Sn2Ge5Si (P3m1, #156), Ga(Ge) (site 4 of 5), dopant: Ga, 20% by DFT-PBE → unit-cell parameter a 4.175 Å, c lattice constant 13.99 Å, mean dopant-site bond length (CN = 4) 2.572 Å, relative change in volume per atom -0.070 %
K2NiF4 (I4/mmm, #139) by DFT-PBE → maximum local spin moment 1.593 μ_B [measured: ordered moment = 2 μB (K2NiF4 type, for Ni)]
CsK3Cl4 (R-3m, #166), (11-20) slab, film thickness 9.2 Å by DFT-PBE → E_vac − E_CBM 1.43 eV
TiTaNbAl9 (Fmm2, #42), neutral V(Al) (next to 8 Al, 1 Nb, 2 Ta and 1 Ti), 36-atom supercell, elemental reference states by DFT-PBE → defect formation enthalpy ΔHf 2.22 eV
γ-TiCu, (001) slab, film thickness 5.8 Å by DFT-PBE (remark: doubtful: it includes the strain energy of another functional's geometry) → surface energy per unit area 2.64 J/m^2
γ-Y2Si2O7, Zr(Y), dopant: Zr, 25% by DFT-PBE → total spin magnetic moment of the cell 1 μ_B, maximum local spin moment 0.381 μ_B
tetragonal scheelite BiVO4, (001) slab, film thickness 8.7 Å by DFT-PBEsol → mean nearest-neighbour distance 1.825 Å, film thickness (nucleus to nucleus) 7.482 Å, shortest interatomic distance d_min 1.670 Å
Mg3ZnO4 (Pm-3m) by DFT-PBE → mean atomic volume 9.8 Å^3/atom
Ti2SiGe (C2/m, #12), (010) slab, film thickness 5.4 Å by DFT-PBEsol → N(E) within ~0.2 eV of EF 0.889 states/eV per atom
C54 TiGe2, (010) slab, film thickness 4.3 Å by vdW-DF2 (remark: doubtful: it includes the strain energy of another functional's geometry) → surface energy per unit area 0.77 J/m^2
HgPbO3 (R-3c, #167), N(O), dopant: N, 8.33% by DFT-PBEsol → total spin magnetic moment of the cell 1.048 μ_B, maximum local spin moment 0.588 μ_B
FePd (P63/mmc, #194), (10-10) slab, film thickness 7.0 Å by r2SCAN+rVV10 → N(E) within ~0.2 eV of EF 0.740 states/eV per atom, spin polarisation near the Fermi level -64.98 %, maximum local spin moment 3.192 μ_B
BaPt5 (P6/mmm, #191), with -1.5% equibiaxial strain applied parallel to (0001) by SCAN → N(E) within ~0.4 eV of EF 0.581 states/eV per atom
rock-salt VC, (001) slab, film thickness 4.1 Å by DFT (r2SCAN) → workfunction 3.91 eV [measured: VC (Fm-3m): work function = 3.85 eV (298 K)]
ZnI2 (P42/nmc, #137), 2D sheet, 3-layer stack by r2SCAN+D3(BJ) → mean nearest-neighbour distance 2.623 Å, thickness t measured between outermost atomic centres 15.77 Å, mean interlayer d-spacing 6.279 Å
Cd2ZnCl6 (C2/m, #12) by PBE+D3(BJ) (remark: doubtful) → reciprocal of the direction-averaged inverse hole effective mass 1.924 m0